[HSE] Ta₄NbC₄ (I4/m), carbon-site nitrogen, 1 in 16 (remark: doubtful: it includes the strain energy of another functional's geometry): ΔE_sub = -0.59 eV
[BEEF-vdW] Ti₂WMoTe₈ (Pmm2), molybdenum-site tantalum, 1 in 4 (remark: doubtful: it includes the strain energy of another functional's geometry): ΔE_sub = -0.34 eV
[PET-OMat-S (machine-learned potential)] Mg₂CuGaSe₄ (I-42m), selenium-site sulfur, 1 in 20: ΔE_sub = -0.24 eV
[r²SCAN+rVV10] HgO (P3₂21), mercury-site palladium, 1 in 12: ΔE_sub = 1.08 eV
[HSE] Ta₂Nb₂Ru (I4/mmm), tantalum-site hafnium, 1 in 10: ΔE_sub = -0.05 eV
[PET-OMat-S (machine-learned potential)] Nb3Ir (Pm-3n), Ni substituting for Ir, 1 in 8: ΔE_sub = 1.51 eV
[PET-MAD-S 1.6 (machine-learned potential)] Cu2ZnSiS4 (Pmn21), Cd substituting for Si, 1 in 4: ΔE_sub = 1.50 eV
[r²SCAN] Ca₅In (P4/mmm), indium-site lead, 1 in 4 (remark: doubtful): ΔE_sub = -0.29 eV
[HSE] W2N (P63/mmc), O substituting for N, 1 in 8: ΔE_sub = -0.36 eV
[GGA-PBEsol] SiC (P3m1), silicon-site rhodium (site 5 of 5), 1 in 20: ΔE_sub = 4.11 eV
[r²SCAN+SOC] Sr₅RhAg₂ (P-1), rhodium-site gold, 1 in 4 (remark: doubtful: it includes the strain energy of another functional's geometry): ΔE_sub = -1.29 eV
[HSE] beta-W-type Nb₃In, niobium-site tantalum, 1 in 24 (remark: doubtful: the cells may differ in a second way, such as a distortion that only some of them made, so their differences needn't come from the stated change): ΔE_sub = -0.16 eV